Calculated properties

When cubic ordered Ca3In0.5Ga0.5O (Fm-3m) is calculated with DFT-PBEsol (remark: doubtful: the cell and its end members may not have kept one structure), the energy of mixing ΔE_mix (reference states: Ca3InO and Ca3GaO, both in space group Pm-3m) is 2.285 meV per atom.